Simulation summary

Compound  Symmetry  System  Theory  Remark  Result
Cl2CoO8  R-3  2D sheet, layer count 2  HISS  -  hole mass (harmonic mean over directions) 3.295 m_e; largest spin moment on one atom 2.740 μB
Pd5Ni2  I4/mmm  (100) surface, 5.4 Å film  r²SCAN  doubtful: it includes the strain energy of another functional's geometry  surface energy 1.85 J/m2